Within PBEsol, P42/nmc HfO2 with 1.56% of the anion sites occupied by N and 1.56% by H (σ = 0, Hf32O62NH supercell) (remark: the same calculation in r2SCAN+rVV10 missed its lab check; functionals disagree widely) is found to have a mean static dielectric constant at fixed strain of 83.7, a minimum principal value of the static relative permittivity tensor at fixed strain of 18.6, an intermediate principal clamped static permittivity ε^S of 108.5 and a largest principal static ε_r at constant strain of 124.1.